- wurtzite GaN with B on 8.33% of the cation sites, (0001) film at +1% biaxial strain, one quasi-random Ga44B4N48 cell, uniform polarization reversal through the layered hexagonal structure: DFT (PBEsol) half the switched polarization along c 134.2 μC/cm²
- wurtzite GaN alloyed with Sc at 8.33% of the cation sites, zero stress, single Ga<sub>44</sub>Sc<sub>4</sub>N<sub>48</sub> SQS, homogeneous polarization switching via the nonpolar h-BN-like phase: DFT (PBEsol) half the switched polarization along c 130.1 μC/cm²
- wurtzite Ga<sub>0.75</sub>Sc<sub>0.25</sub>N alloyed with Y at 16.7% of the cation sites, zero stress, single Ga<sub>28</sub>Sc<sub>12</sub>Y<sub>8</sub>N<sub>48</sub> SQS, homogeneous polarization switching via the nonpolar h-BN-like phase: DFT (r2SCAN) half the switched polarization along c 103.8 μC/cm²
- wurtzite AlN with 12.5% B and 12.5% Y on the cation sublattice, zero stress, single Al<sub>36</sub>B<sub>6</sub>Y<sub>6</sub>N<sub>48</sub> SQS, homogeneous polarization switching via the nonpolar h-BN-like phase: DFT-LDA half the switched polarization along c 130.3 μC/cm²
- wurtzite Al0.75Sc0.25N with B on 2.08% of the cation sites, stress-free, one quasi-random Al35Sc12BN48 cell, uniform polarization reversal through the layered hexagonal structure: r²SCAN+rVV10 half the switched polarization along c 116.5 μC/cm², mean anion travel with respect to the cation sublattice 1.073 Å, effective anion charge averaged over the switching path -3.01 e
- wurtzite GaN alloyed with Gd at 8.33% of the cation sites, (0001)-oriented film at +3% epitaxial strain, biaxial, one Ga<sub>44</sub>Gd<sub>4</sub>N<sub>48</sub> special quasirandom structure, uniform switching through the hexagonal layered (h-BN-type) phase: DFT (r2SCAN) half the switched polarization along c 115.3 μC/cm²
- wurtzite GaN alloyed with Y at 8.33% of the cation sites, (0001)-oriented film at 0% epitaxial strain, biaxial, one Ga<sub>44</sub>Y<sub>4</sub>N<sub>48</sub> special quasirandom structure, uniform switching through the hexagonal layered (h-BN-type) phase: DFT (PBEsol) half the switched polarization along c 127.0 μC/cm²
- w-ZnO:Mg with Mg at 50% of cation sites, filling adjacent (0001) cation layers successively, zero stress, Zn<sub>24</sub>Mg<sub>24</sub>O<sub>48</sub> supercell, homogeneous polarization switching via the layered hexagonal phase: DFT (r2SCAN) half the switched polarization along c 79.8 μC/cm²
- wurtzite ZnO with Sc on 4.17% of the cation sites and compensating vacancies on 2.08% of the cation sites, stress-free, one quasi-random Zn45Sc2O48 cell, uniform polarization reversal through the layered hexagonal structure: DFT-LDA half the switched polarization along c 84.8 μC/cm²
- w-GaN, uniform switching path through layered-hexagonal, (0001) film, ε<sub>biax</sub> = +3%: DFT (r2SCAN) half the switched polarization along c 122.9 μC/cm²
- wurtzite AlN alloyed with Sc at 33.3% of the cation sites, (0001)-oriented film at +1% epitaxial strain, biaxial, one Al<sub>32</sub>Sc<sub>16</sub>N<sub>48</sub> special quasirandom structure, uniform switching through the hexagonal layered (h-BN-type) phase: DFT (PBEsol) half the switched polarization along c 100.3 μC/cm²
- w-AlN:Sc with Sc at 25% of cation sites, filling adjacent (0001) cation layers successively, zero stress, Al<sub>36</sub>Sc<sub>12</sub>N<sub>48</sub> supercell, homogeneous polarization switching via the layered hexagonal phase: DFT-LDA half the switched polarization along c 124.5 μC/cm²